Calculated properties

Calculations on the etch step *Y + *OH + HF(g) + H2O(g) → *Y-F + H2O(g) + H2O(g) (HF turning OH into H2O, with H2O as the proton's relay) on hydroxylated bixbyite Y2O3(111), with 3.1 bridging OH per nm² (1.94 nm² cell) with r2SCAN+rVV10 yield a r(Y-F) at the TS, bond formed of 2.57 angstrom, a O-H distance at the transition state (a bond that the reaction forms, shorter of two) of 1.37 Å, a O-H distance at the transition state (a bond that the reaction forms, longer of two) of 1.47 Å, a r(F-H) at the TS, bond broken of 1.00 angstrom, a r(O-H) at the TS, bond broken of 1.10 angstrom and an O–Y separation at the saddle point (shortest of 3 bonds broken in the reaction) of 2.61 angstrom.